Calculations on Ir$_2$Mg$_3$La (C2/m, monoclinic) with r2SCAN meta-GGA yield a stiffness coefficient c$_{11}$ of 136 GPa, a stiffness coefficient c$_{12}$ of 53.3 GPa, a stiffness coefficient c$_{13}$ of 49.0 GPa, a stiffness coefficient c$_{22}$ of 128 GPa, a stiffness coefficient c$_{23}$ of 70.7 GPa and a stiffness coefficient c$_{33}$ of 99.6 GPa.
Calculations on Hf2Ti3Sb2 (C2/m) with r2SCAN meta-GGA (remark: metallic, and in good metals electrons carry most of the heat) yield a K/G of 1.86, a longitudinal elastic wave velocity (v$_l$) of 4.63 km s⁻¹, a shear wave velocity of 2.59 km s⁻¹, a mean sound speed of 2.88 km s⁻¹, a Debye characteristic temperature of 314 K and a minimum phonon thermal conductivity of 0.73 W/m·K.